Calculated properties

Task: estimate the r2SCAN result for an O atom (bonded to 1 In, 1 Ga and 2 Zn; 2.88 Å from the defect) at an O vacancy holding two H (charge 0; as two H on metals; the missing O was bonded to 1 Ga and 2 Zn; nearest metals Zn at 1.5 Å, Zn at 2.7 Å, Zn at 2.8 Å, Zn at 3.5 Å and Ga at 3.5 Å) in amorphous InGaZnO4 (remark: not checked against measurements; a learned potential made the glass; the structure isn't a minimum in HSE06; includes a lasting rearrangement of the glass; with the core hole its sign may differ).
Answer: initial-state oxygen 1s core-electron binding energy minus its mean value in the film without defects -0.34 eV and initial-state ΔBE(O 1s) vs. the same atom without the defect -0.53 eV